Simulation summary

formula, symmetry, system, functional, E_form [eV atom⁻¹]
MgCdZnO3, P1, P1 order with 69% unlike pairs, SevenNet-l3i5 (machine-learned potential), -1.7